Compound, Case, Method, Remark, Quadrupole coupling C_Q of ¹⁷O [MHz], Field-gradient asymmetry η
non-crystalline InGaZnO₄, "O atom (bonded to 2 In and 1 Ga; 2.77 Å from the defect) at an O vacancy (charge +2; the missing O was bonded to 2 In and 1 Ga; nearest metals In at 2.3 Å, In at 2.5 Å, Ga at 3.0 Å, In at 3.2 Å and Ga at 3.4 Å)", r2SCAN, such values missed their lab check; a learned potential made the glass, 5.22, 0.48